Calculated properties

According to GGA-PBEsol, Fe2Te [C2/m] has a D_calc of 8.259 g/cc, an avg. NN distance rNN of 2.474 Å, a lattice parameter a of 12.68 Å, a b-axis length of 3.927 Å, a lattice angle β of the conventional cell of 97.51 deg and an average first-shell bond length around the Fe site of 2.683 Å. According to HSE, Na3LiSe4 [Amm2] has a D_calc of 2.743 g/cc, an avg. NN distance rNN of 2.582 Å, a lattice parameter a of 5.235 Å and an average first-shell bond length around the Se site of 2.401 Å. According to EAM (force field), CoNi5Cu4 [P4/mmm] (uniaxial strain ε = -0.8% along [100]) has a mean atomic volume of 11.2 Å^3/atom. According to GGA-PBEsol, MgIn2SiO6 [R-3] (on the lattice of MgY2SiO6) has a direction-averaged hole mass mh (harmonic mean) of 2.171 m0, a Hill shear modulus of 87.39 GPa, a Hill Young's modulus EH of 220.3 GPa, an elastic modulus C11 of 314.1 GPa and an elastic modulus C12 of 120.7 GPa. According to HSE, ZrSn3O8 [Cm] has a theoretical direct gap Eg,dir of 3.828 eV. At the r²SCAN level, Gd3Al5O12 garnet (constrained to the Gd3Ga5O12 lattice) shows a Poisson's ratio (Hill) of 0.216, a polycrystalline longitudinal elastic wave velocity vl of 6.880 km/s, a polycrystalline shear wave velocity of 4.141 km/s and a θD from the mean sound velocity of 598.1 K. According to r²SCAN, IrNi8 [I4/mmm] has a mean atomic volume of 11.0 Å^3/atom. According to r²SCAN, ZnInF6 [R-3] (uniaxial strain ε = +2.4% along [0001]) has a strain averaged over the two transverse directions of -1.471 %. According to GLLB-SC, SiSn [I-4] (biaxially strained by +0.8% in the (001) plane) has a theoretical band gap Eg of 0.96 eV. At the r²SCAN level, half-Heusler YNiSb (biaxially strained by -0.8% in the (001) plane) shows a direction-averaged hole mass mh (harmonic mean) of 0.234 m0, a strain energy per atom of 2.062 meV per atom and a mean in-plane normal stress in the tension-positive convention of -1.881 GPa. According to revM06, Sc2SnTe [I-42d] has a theoretical band gap Eg of 2.07 eV. According to HSE, In3PAs2 [Pm] (Pm order with 50% unlike pairs) has a mean atomic volume of 27.5 Å^3/atom.